Computed values

| Compound | System | Functional | Remark | Tl contribution to the conduction band minimum [%] | CB edge exchange splitting (minority spin minus majority spin) [eV] |
|---|---|---|---|---|---|
| 4H-SiC:Tl (P63mc, 1.56% of C sites, [Tl] = 7.6×10²⁰ cm⁻³) | ordered neutral h-site dopants, 4 Si neighbors, undoped-host lattice (r2SCAN), site sym. 3m, w/o SOC | LAK on r2SCAN geometries | not checked against measurements; another form is close in energy, and other methods may prefer it | 2.6 | 0.012 |